Simulation summary

S8 Ti1 V1 Zr2 [P-3m1], at 2 GPa by rev-vdW-DF2 → net moment 0.08 μB/atom
Hg1 Se1 Te1 Zn1 [P-4m2] by PET-OMat-S (machine-learned potential) → bulk modulus 42 GPa
CuAgAl2S2Te2 [P1], P1 order with 67% unlike pairs by GGA-PBEsol → volume 23.4 Å³/atom
In3Ga4AlP8 [Pm] by r²SCAN → shortest distance from In to its first shell of neighbours 2.492 Å, longest distance from In to its first shell of neighbours 2.558 Å
GdC2 [C2/c] by PET-OMat-S (machine-learned potential) → bulk modulus 88 GPa
C12H12N2Te2 [P-1], at 8 GPa by TASK → hole mass (harmonic mean over directions) 0.750 m_e
Br4 Te1 [I4₁/amd] by LDA → theoretical smallest direct gap 2.303 eV
LiTaO3 [P4/mbm] by GGA-PBEsol (remark: without LO-TO splitting) → top optical phonon 898 cm-1
Si2 Ta3 Zr1 [Fmm2] by SCAN (remark: doubtful: it includes the strain energy of another functional's geometry) → energy of formation -0.56 eV/atom
Al1 Cu1 Se3 Zn1 [Cm] by HSE → density 4.863 g/cm³, mean distance to the nearest neighbour 2.398 Å, lattice constant a 13.19 Å, lattice constant b 3.973 Å, lattice constant c 5.665 Å, β of the conventional cell 115.4 °
Pt1 Se6 Sn1 V1 [Cm], spins alternating (010) planes by rVV10 → density of states within about 0.4 eV of the Fermi level 0.535 states/eV per atom, largest spin moment on one atom 1.329 μB, energy relative to the ferromagnetic start 10.54 meV per V atom
Al1 Ga1 Mg1 O4 [R3m] by GGA-PBEsol → volume 10.3 Å³/atom